Calculated properties

Bis(2,4-dimethylpentadienyl)ruthenium adsorbed on a full inhibitor layer of (dimethylamino)trimethylsilane (bound by SiMe3(NMe2) + H* → SiC3H9* + C2H7N; 0.7 per nm²) on methylated amorphous SiO2 as a model for SiOCH, with 2.8 Si–CH3 nm⁻² and 1.4 OH nm⁻² (lateral cell area: 1.45 nm²) was studied in optB88-vdW//r²SCAN+rVV10 (remark: not checked against measurements; one patch of a glass that a learned potential made; the slab may have a lower form), where its adsorption energy for molecular (undissociated) adsorption, negative if favorable equals -0.90 eV.
Within scalar-relativistic Hartree-Fock, the isolated neutral He–Nb diatomic system (lowest-energy electronic solution found, vs. two non-interacting atoms) (remark: not checked against measurements) is found to have a potential energy of interaction with the atoms 0.07 Å apart of 9748.8 eV, a potential energy of interaction with the atoms 0.1 Å apart of 5698.1 eV, a potential energy of interaction with the atoms 0.125 Å apart of 3948.1 eV, a potential energy of interaction with the atoms 0.15 Å apart of 2861.1 eV, a potential energy of interaction with the atoms 0.2 Å apart of 1663.6 eV and a potential energy of interaction with the atoms 0.25 Å apart of 1076.3 eV.
Within PBEsol on HSE06 geometries, the P_C-V_C associate in 4H-carborundum (4H polytype, charge +2, spin 1/2, on the quasi-cubic site of C and the quasi-cubic site of C, about C1 symmetry, nucleus: Si with 3 C at 1.87 to 1.91 Å and 1 Si at 2.63 Å, 3.31 Å from the atom with the most spin) (remark: the isotropic part lacks core polarization) is found to have a ²⁹Si isotropic hyperfine coupling constant of -33.5 MHz and a ²⁹Si dipolar hyperfine coupling T (A∥ = a_iso + 2T) of -7.78 MHz.
The removal of one surface atom as AgBr(g) on Ag(100) surface carrying 18.1 adsorbed bromine atoms per nm², with no termination before adsorption (lateral cell area of 1.33 nm²) was studied in RPBE//r²SCAN+rVV10 (remark: not checked against measurements; a rebuilt layer, which a real surface needn't reach; an upper bound), where its removal energy at the easiest site found, with any ligands taken from the surface equals 0.92 eV.
An O atom (bonded to 2 In and 1 Zn; 3.56 Å from the defect) at an O vacancy holding one H (charge -1; as H on metal; the missing O was bonded to 1 In, 1 Ga and 2 Zn; nearest metals Ga at 1.2 Å, Ga at 1.7 Å, Ga at 2.8 Å, Zn at 3.0 Å and In at 3.3 Å) in melt-quenched amorphous InGaZnO4 (quench rate 3 K/ps) was studied in HSE06 on r²SCAN geometries (remark: such values missed their lab check; a learned potential made the glass; it may ionize in a larger cell; metals trap two of the electrons, and in HSE06 such forms are almost never as stable as charge +1), where its ¹⁷O QCC (C_Q) equals 4.77 MHz.
Within r²SCAN+rVV10, SiMe3(NEt2) adsorbed on bare α-MoO3(010) (not dissociated, surface concentration 0.77E14 cm-2) (remark: the gap nearly closes, so it's sensitive to the cell and method; at best metastable, as a reacted form is lower in r2SCAN+rVV10) is found to have a shortest nonbonded distance from H of the adsorbed species to O of the substrate surface of 2.39 Å, a largest change in silicon-nitrogen bond length on adsorption of 0.051 Å and a largest change in silicon-carbon bond length on adsorption of -0.018 Å.
Substitutional C solute on the P site at a coherent (111) twin boundary in indium(III) phosphide in No. 216 (twinned by rotation, not reflection, net charge -1) was studied in PBEsol on rescaled r²SCAN geometries (VASP) (remark: not checked against measurements; uncertain by about 0.005 eV from the potential step across the fault), where its dopant segregation energy at the site closest to the fault plane, taken from the side of the polar fault with the lower dopant energy, negative values meaning segregation is favored equals 0.023 eV and its dopant segregation energy at the most favorable site near the fault, taken from the side of the polar fault with the lower dopant energy, negative values meaning segregation is favored equals 0.012 eV.
the reaction Ta(N(CH3)2)* → Ta(CH3NCH2)* + H* on Si-terminated TaSi2(10-12) was studied in harmonic transition-state theory on RPBE//rev-vdW-DF2 (remark: the barrier may be too low, as DFT didn't follow the whole path), where its log10(k1/s⁻¹), forward step, T = 200 °C equals 1.5, its log10(k1/s⁻¹), forward step, T = 300 °C equals 3.4, its log10(k1/s⁻¹), forward step, T = 400 °C equals 4.8 and its log10(k_rev/s⁻¹) at 300 °C, per site at unit coverages equals 6.4.
Within HSE06, Na_i in rutile titania in No. 136 (remark: a lower state may be missing; the host's gap is unsure; this method missed its lab check) is found to have an E(+/0) - E_VBM of 3.24 eV and an E_CBM - E(+/0) of 0.17 eV.
the elementary step CH3NCH2* + O* → CH3NCH* + OH* on Cu(111) was studied in r²SCAN+rVV10//rev-vdW-DF2 (remark: the same calculation in rev-vdW-DF2 missed its lab check; a lower minimum lies just before the saddle), where its activation energy relative to the separately adsorbed reactants equals 0.76 eV.
Within rev-vdW-DF2, the band of the symmetric C-H stretch of CH3 bonded to C (one mode per cell) at the reacting site after the step Si-H* + Si(nPr)Cl3 → Si-Si(nPr)Cl2* + HCl on H/Si(100)-(2×1) at 1 ML coverage (one H on each dimerized Si) (lateral cell size 1.2 nm²) (remark: not checked against measurements; the product may have lower forms) is found to have an infrared intensity per cell for polarization perpendicular to the surface of 6.2 km/mol.
the dissociation of adsorbed TiF2 into adsorbed TiF and F on the Si/Ti-terminated Ti5Si3(0001) surface was studied in harmonic transition-state theory on rev-vdW-DF2 (remark: this method missed its lab check on barriers; the program warned about an electronic state), where its log10(k1/s⁻¹), forward step, T = 200 °C equals 5.6, its log10(k1/s⁻¹), forward step, T = 300 °C equals 6.9, its log10(k1/s⁻¹), forward step, T = 400 °C equals 7.8 and its log10(k_rev/s⁻¹) at 300 °C, per site at unit coverages equals 4.3.
The twin lamella with a thickness of 3d (d = interplanar spacing) on (111) in beryllium telluride in No. 216 (both faces combined, in a supercell with a 59 Å repeat) was studied in TASK on r²SCAN geometries (remark: not checked against measurements; a shift away from the gap comes only from the repetition), where its calculated BGN equals -0.019 eV, its ΔEv relative to the perfect crystal equals 0.013 eV and its conduction band offset relative to the perfect crystal (positive upward) equals 0.032 eV.
Butanethiol adsorbed on disordered RuO2 layer on Ru(0001), with 3.8 OH per nm² (a model of ruthenium's native oxide) (1.57 nm² cell) was studied in r²SCAN+rVV10 (remark: one patch of a glass that a learned potential made), where its d_min(S_molecule–Ru_surface) equals 2.47 Å, its d_min(H_molecule–O_surface) equals 1.93 Å, its d_min(S_molecule–H_surface) equals 2.46 Å and its sum of the Bader net atomic charges over the adsorbed molecule equals 0.30 e.
the isolated neutral Zr–Tl diatomic system (lowest electronic state found, interaction energy divided by the bare nuclear Coulomb repulsion) was studied in scalar-relativistic r²SCAN (remark: not checked against measurements), where its ratio of the interatomic potential to the unscreened nuclear Coulomb repulsion at 0.8 Å equals 0.0124, its ratio of the interatomic potential to the unscreened nuclear Coulomb repulsion at 0.9 Å equals 0.00856 and its ratio of the interatomic potential to the unscreened nuclear Coulomb repulsion at 1 Å equals 0.00599.
Within harmonic transition-state theory on rev-vdW-DF2, the reaction Ru(Me-amd)* + H* → Ru* + HMe-amd* on Ru(0001) (HMe-amd: N,N'-dimethylacetamidine, Me-amd: N,N'-dimethylacetamidinate) (remark: this method missed its lab check on barriers; the saddle is only one stage's, and another may be higher; DFT didn't follow the whole path) is found to have a log10(kf/s⁻¹) at 200 °C, per site at unit coverages of -1.7, a log10(kf/s⁻¹) at 300 °C, per site at unit coverages of 0.9, a log10(kf/s⁻¹) at 400 °C, per site at unit coverages of 2.7 and a log10(k_rev/s⁻¹) at 300 °C, per site at unit coverages of 3.6.
Within r²SCAN-D4/SMD//B3LYP-D4 with no outer waters, the aqueous conversion of C2H8O7P2 (singlet, closed by a hydrogen bond from an acidic OH to another of its oxygens, protonated at alcohol O and phosphoryl O ×4) to C2H8O7P2 (singlet, protonated at alcohol O and phosphoryl O ×4) (ligand, in any protonation state: 1-hydroxyethane-1,1-diphosphonate) (remark: not checked against measurements) is found to have a standard-state Gibbs free energy change (25 °C) of 8.7 kJ mol⁻¹.
C on Si's site next to interstitial H in β-Si3N4 in P63/m (charge -1, atom: N with 2 Si at 1.62 Å, 1.8 Å from the defect) was studied in r²SCAN ΔSCF (remark: such values missed their lab check), where its ΔEB(N 1s) relative to the same site in the perfect lattice equals -3.13 eV, its N 1s core-level binding energy shift relative to the average over N sites in the perfect crystal equals -3.43 eV, its initial-state term of ΔEB(N 1s) (defective minus perfect crystal, same site) equals -2.98 eV and its final-state term of the N 1s CLS (referenced to the equivalent site in the defect-free bulk) equals -0.15 eV.
Within ωB97M-V//ωB97X-D3(BJ), dissociative ionization of gaseous Ba(OH)2 to Ba(OH)⁺ + OH + 2e⁻ by electron impact (remark: not checked against measurements) is found to have a reaction threshold energy from thermochemistry at 0 K of 8.97 eV.
Within PBE0-D3(BJ)//ωB97X-D3(BJ), the Ag⁺ + S⁻ ion-pair channel in gas-phase electron–AgS collisions (remark: not checked against measurements) is found to have a reaction threshold energy from thermochemistry at 0 K of 7.86 eV.
Within r²SCAN with semicore states, an O atom (bonded to 2 In and 1 Zn at 1.95 to 2.18 Å) in a-InGaZnO (In:Ga:Zn = 1:1:2) (sample 5, generated by quenching, no defect introduced) (remark: such values missed their lab check; a learned potential made the glass) is found to have a ¹⁷O QCC (C_Q) of 4.79 MHz.
gaseous Hf(NH2)3(NMe2) was studied in PBE0-D3(BJ) (remark: a structure keeps a stray imaginary mode), where its shortest center-to-ligand Hf-N distance equals 2.018 Å, its longest Hf-N bond length, centre to ligand equals 2.034 Å, its q_IAO of the central Hf equals 1.45 e and its atoms-in-molecules (AIM) charge of the central Hf atom equals 2.50 e.
Within scalar-relativistic r²SCAN, the isolated neutral Na–Cu diatomic system (lowest-energy electronic solution found, vs. two non-interacting atoms) (remark: not checked against measurements) is found to have a potential energy of interaction with the atoms 0.45 Å apart of 853.9 eV, a potential energy of interaction with the atoms 0.5 Å apart of 625.3 eV, a potential energy of interaction with the atoms 0.6 Å apart of 357.2 eV, a potential energy of interaction with the atoms 0.7 Å apart of 216.9 eV, a potential energy of interaction with the atoms 0.8 Å apart of 134.2 eV and a potential energy of interaction with the atoms 0.9 Å apart of 81.33 eV.
Within transition-state theory on r²SCAN+rVV10, the reaction Ru(tmm)(CO)3 → Ru(tmm)(CO)2* + CO* (Ru(tmm)(CO)3 = tricarbonyl(trimethylenemethane)ruthenium) at a full inhibitor layer of (dimethylamino)trimethylsilane (bound by SiMe3(NMe2) → SiC5H14N* + ½ H2; 2.0 per nm²), less one molecule per cell, on clean Co(0001) (1.47 nm² supercell, gas pressure 10 Pa) (remark: not checked against measurements; from a constrained structure, not a true saddle; the product can fall back, so it assumes a further step that takes 1 s; with estimated vibrations) is found to have a log10 of the net turnover frequency in s⁻¹ at 150 °C, neglecting competing reactions of 3.7, a log10 of the net turnover frequency in s⁻¹ at 250 °C, neglecting competing reactions of 2.9 and a log10 of the net turnover frequency in s⁻¹ at 350 °C, neglecting competing reactions of 2.2.
Within r²SCAN+rVV10, polar orthorhombic (Pca21) Hf0.5Zr0.5O2 with Ba on 3.12% of the cation sites and compensating vacancies on 1.56% of the O sites ((001) thin film under 0% epitaxial strain, equal biaxial, one Zr16Hf15BaO63 SQS supercell, single-domain, Cartesian 1 along the longest lattice vector of the polar cell, 3 along +P with fluorite as the zero of polarization) (remark: not checked against measurements) is found to have a d33,eff of a clamped film along the film normal of -4.17 pm/V.
the aqueous oxidation of the Si-Si bond of Si(SiH3)(OH)F-SiH3 (a cluster model of silicon) by HO2⁻ (3 further explicit waters, etchant at 1 mol/L, multistep oxidation) was studied in PBE0-D3(BJ)/SMD//B3LYP-D4 (remark: this method missed its lab check), where its ΔG of the reactant complex vs. separated reactants (25 °C) equals -27.4 kJ mol⁻¹, its ΔG‡(TS1) relative to separated reactants (Si–O formation + 2 H transfers, 25 °C) equals 16.1 kJ mol⁻¹, its Gibbs free energy of the intermediate (adduct) relative to the separated reactants at 25 °C equals -26.6 kJ mol⁻¹, its relative Gibbs energy of TS2 at 25 °C (forming Si–O, breaking Si–Si and O–O, separated reactants = 0) equals -13.2 kJ mol⁻¹ and its ΔG of the product complex vs. separated reactants (25 °C) equals -542.4 kJ mol⁻¹.
the reactant complex of the gas-phase protolysis AlCl3 + (CH3)2NNH2 → Al(CH3N(CH3)NH)Cl2 + HCl (singlet) was studied in PBE0-D3(BJ)//ωB97X-D3(BJ) (remark: not checked against measurements), where its relative enthalpy at 298 K (vs. separated reactants) equals -178.9 kJ mol⁻¹.
a 5-layer stack of BN in Ab Ca Bc Ca Ac stacking (stacking order: bottom → top, anions: uppercase) was studied in rev-vdW-DF2 (remark: not checked against measurements), where its lattice constant set equal to that of the freestanding monolayer equals 2.509 Å, its areal binding energy per interlayer interface equals 21.27 meV Å⁻², its electrostatic potential step Δφ across the slab (vacuum above minus below) equals -136.7 mV and its out-of-plane dipole moment per unit area P_2D (positive upward) equals -1.210 pC/m.
gaseous Rh(CO)(NH3) (name: ammine(carbonyl)rhodium) was studied in ωB97X-D3(BJ), where its Rh–C distance equals 1.837 Å, its Rh–N distance equals 2.184 Å and its C-Rh-N bond angle equals 180 °.
the gas-phase dissociation FCO⁻ (much stretched) → CF⁻ + O was studied in ωB97M-V//ωB97X-D3(BJ) (remark: not checked against measurements), where its energy of dissociation at 0 K equals 8.79 eV.
the gas-phase dissociative electron attachment e⁻ + InCl2 → InCl + Cl⁻ was studied in B2GP-PLYP-D3(BJ)//ωB97X-D3(BJ) (remark: not checked against measurements), where its reaction threshold energy from thermochemistry at 0 K equals -1.75 eV.
Within optB88-vdW//r²SCAN+rVV10, the reaction MoCl5 → MoCl4* + Cl* at a full inhibitor layer of acetylacetone (enol) (bound by Hacac + OH* → C5H7O2* + H2O; 3.0 per nm²), less one molecule per cell, on hydroxylated monoclinic ZrO2(-111), with 4.5 bridging OH per nm² (1.33 nm² cell) (remark: not checked against measurements; an unconfirmed saddle; the reference layer relaxed to a lower form) is found to have an energy of the transition state with respect to the separated reactants of -1.57 eV and an inhibitor-induced shift in transition-state energy (inhibited minus uninhibited surface, each at its best site) of 1.15 eV.